DFT results

crystal; symmetry; case; functional; remark; result; measured
C16H4F10N4; #2; at 1 GPa; r2SCAN+D3(BJ); -; "maximum first-shell bond length around hydrogen 1.084 Å; ΔV/V -5.653 %"; -
cinnabar-type cadmium telluride; -; +3% shear strain between [11-20] and [1-100]; B3PW91; doubtful; calculated smallest valence-to-conduction band gap at the same k-point 1.333 eV; unstrained CdTe (F-43m): band gap 1.47 eV (direct)